1. MgAu2ZnSn in #156, cell parameters taken from MgAu2ZnAl: AM05 DOS within ~0.2 eV of E_F 0.179 states/eV per atom
2. BaPd2Cu3 in #191, cell parameters taken from BaNi2Cu3: PBEsol DOS within ~0.2 eV of E_F 0.277 states/eV per atom, free-carrier plasma energy averaged over all directions 4.854 eV, intraband plasma frequency ω_p (E ∥ ab) 4.879 eV, Drude plasma frequency for light polarized along c 4.802 eV, ρ × λ (directional average) 14.76 10⁻¹⁶ Ω m², basal-plane ρλ 13.98 10⁻¹⁶ Ω m²